First-principles data

According to r²SCAN molecular dynamics, the recoil ejection of GeH2 from the surface of HCl-modified H:Si0.5Ge0.5(100)-(2×1) (2.4 added HCl/nm², originally one H per dimer atom) (GeH2 with 2 Ge-Si bonds to the surface given 6.415 eV of translational energy straight out along the normal, its Ge starting 3.18 Å under the highest atom, single run in a 1.22 nm² cell at 0 K) has an instantaneous restoring force experienced by the GeH2 moiety at time 13.99 fs of 2.85 eV/Å, an instantaneous restoring force experienced by the GeH2 moiety at time 27.19 fs of 3.41 eV/Å, an instantaneous restoring force experienced by the GeH2 moiety at time 44.79 fs of 3.30 eV/Å, an instantaneous restoring force experienced by the GeH2 moiety at time 71.19 fs of 2.40 eV/Å, an instantaneous restoring force experienced by the GeH2 moiety at time 118.8 fs of -0.12 eV/Å and an instantaneous restoring force experienced by the GeH2 moiety at time 176.91 fs of 0.28 eV/Å.